HSE06 on r²SCAN geometries run on amorphous InGaZnO4 (cooled at 270 K/ps), O atom (bonded to 2 Ga and 2 Zn at 1.86 to 2.21 Å), defect-free, quenched sample 4 (remark: such values missed their lab check; a learned potential made the glass) finished: quadrupole coupling C_Q of ¹⁷O = -3.97 MHz